Simulation summary

When the etch step (*O)2SiCl2 + HF(g) → (*O)SiCl2F + *OH (HF breaking the Si-O back bond; once the site has reacted with 1 HCl) on α-cristobalite SiO2(101) surface with a coverage of 4.9 Cl/nm² (in-plane cell area of 1.63 nm²) is calculated with r2SCAN+rVV10 (remark: this method missed its lab check on barriers), the activation barrier (from the adsorbed state) is 1.36 eV, the transition-state energy (relative to the separated reactants) is 1.08 eV, the reverse barrier is 0.88 eV and the overall barrier (largest rise from any state to a later one) is 1.36 eV.